Compound	Space group	System	Functional	Remark	Result
AsHfPTi	P6_3mc	neutral Ti self-interstitial (Ti_i), 32-atom host supercell	optB88-vdW	-	density of states within about 0.4 eV of the Fermi level 0.420 states/eV per atom
CaInLaSn	F-43m	neutral Ca-on-Sn antisite defect (Ca_Sn), 32-atom host supercell	LDA	-	density of states within about 0.4 eV of the Fermi level 0.715 states/eV per atom
Fe6MnNiPt2	P4mm	-	r2SCAN	-	density of states within about 0.4 eV of the Fermi level 0.687 states/eV per atom; spin polarisation near the Fermi level -11.63 %; largest spin moment on one atom 3.158 μB
C2SbSnZr4	P-6m2	-	vdW-DF2	-	density of states within about 0.4 eV of the Fermi level 0.447 states/eV per atom
C2Cr2MoZr	P4mm	-	OFR2	-	density of states within about 0.4 eV of the Fermi level 0.621 states/eV per atom
Ni2Si4Zr3	C2/m	W substituting for Zr (W_Zr) (13-fold site), sublattice concentration 1/9	r2SCAN	-	density of states within about 0.4 eV of the Fermi level 0.379 states/eV per atom
purple plague (AuAl2)	Fm-3m	Nb substituting for Au, 1 in 8	PBEsol	-	density of states within about 0.4 eV of the Fermi level 0.308 states/eV per atom
Al4Ca2GePd3	P-4m2	Si substituting for Al (Si_Al) (site 3 of 3), x_Si = 5%	PBEsol	-	density of states within about 0.4 eV of the Fermi level 0.460 states/eV per atom
In7N2P2Sb3	R3m	neutral In vacancy (site 5 of 7), 42-atom cell	PBEsol	-	density of states within about 0.4 eV of the Fermi level 0.249 states/eV per atom
BiGa3	P4mm	-	r2SCAN+SOC	doubtful	density of states within about 0.4 eV of the Fermi level 0.438 states/eV per atom
AlCo2Ir2Ti2Zn	P-4m2	neutral Zn-on-Ti antisite defect (Zn_Ti) (site 1 of 2), 32-atom host supercell	PBEsol	-	density of states within about 0.4 eV of the Fermi level 0.488 states/eV per atom; spin polarisation near the Fermi level 17.52 %; net spin moment of the cell 1.822 μB; largest spin moment on one atom 0.294 μB
Ba3Mg2Zn	P4/mmm	-	PBEsol	-	density of states within about 0.4 eV of the Fermi level 0.915 states/eV per atom
MnAu5Ni6	Pmm2	-	BEEF-vdW	-	density of states within about 0.4 eV of the Fermi level 1.183 states/eV per atom; spin polarisation near the Fermi level -28.54 %; largest spin moment on one atom 3.451 μB
NbSe5Te3W3	Cm	neutral vacancy on the Te sublattice (V_Te) (site 3 of 3), 24-atom host supercell	HSE03	-	density of states within about 0.4 eV of the Fermi level 0.312 states/eV per atom
Ce2Fe3Ge9La	Fmm2	-	r2SCAN	doubtful: the average over energy may be far from the value at the Fermi level itself, and can even change the other way	density of states within about 0.4 eV of the Fermi level 1.125 states/eV per atom
Au2Mg3Sc2Zn	P-4m2	neutral Zn-on-Au antisite defect (Zn_Au) (14-fold site), 32-atom host supercell	MS-B86bl	-	density of states within about 0.4 eV of the Fermi level 0.454 states/eV per atom
N3Nb2Zr	R32	neutral vacancy on the Nb sublattice (V_Nb) (site 2 of 2), 48-atom host supercell	MS-B86bl	-	density of states within about 0.4 eV of the Fermi level 0.311 states/eV per atom
CGa2Mo2	P6_3/mmc	Ni substituting for Ga (Ni_Ga), sublattice concentration 1/16	PBEsol	-	density of states within about 0.4 eV of the Fermi level 0.494 states/eV per atom
Ti5NiSb3	P63/mcm	-	HSEsol	-	density of states within about 0.4 eV of the Fermi level 0.441 states/eV per atom
LaNNi	P4_2/mmc	-	PBEsol	-	density of states within about 0.4 eV of the Fermi level 0.575 states/eV per atom
N8Nb3TaZr4	Amm2	-	optPBE-vdW	-	density of states within about 0.4 eV of the Fermi level 0.405 states/eV per atom
CaY3	P-6m2	Zr substituting for Y (next to 12 Y), 1 in 27	PBEsol	-	density of states within about 0.4 eV of the Fermi level 1.611 states/eV per atom
CoHfInRh	I-4m2	-	PBEsol	-	density of states within about 0.4 eV of the Fermi level 0.565 states/eV per atom; largest spin moment on one atom 0.992 μB
Cr2GaS8Ti2	Imm2	neutral vacancy on the Ti sublattice (V_Ti), 26-atom host supercell	SCAN+rVV10	doubtful: the average over energy may be far from the value at the Fermi level itself, and can even change the other way	density of states within about 0.4 eV of the Fermi level 0.106 states/eV per atom; spin polarisation near the Fermi level 56.70 %
WGe2	I4/mmm	Sn substituting for W, 1 in 9	PBEsol	-	density of states within about 0.4 eV of the Fermi level 0.316 states/eV per atom
ordered Sn0.4375Ge0.375Si0.1875	P3m1	-	BEEF-vdW	-	density of states within about 0.4 eV of the Fermi level 0.155 states/eV per atom
C5MoTi2Zr2	R3m	Lu substituting for Zr (Lu_Zr) (site 1 of 2), sublattice concentration 1/8	PBEsol	-	density of states within about 0.4 eV of the Fermi level 0.259 states/eV per atom
Pt6SnTi	P4/mmm	-	TM	-	density of states within about 0.4 eV of the Fermi level 0.441 states/eV per atom
Al2Sc3Zn9	C2/m	Lu substituting for Sc (Lu_Sc) (12-fold site), sublattice concentration 1/6	r2SCAN+rVV10+SOC	-	density of states within about 0.4 eV of the Fermi level 0.401 states/eV per atom
Ga5HfRu	P4/mmm	Sc substituting for Hf (Sc_Hf), sublattice concentration 1/4	r2SCAN+SOC	-	density of states within about 0.4 eV of the Fermi level 0.324 states/eV per atom
CSnTaZr	P-3m1	N substituting for C (N_C) (next to 6 Zr), sublattice concentration 1/8	HISS	-	density of states within about 0.4 eV of the Fermi level 0.306 states/eV per atom
GeSiTa2V2	P4mm	Zr substituting for Ta (Zr_Ta) (next to 4 Ge and 1 Si), sublattice concentration 1/8	rev-vdW-DF2	-	density of states within about 0.4 eV of the Fermi level 0.540 states/eV per atom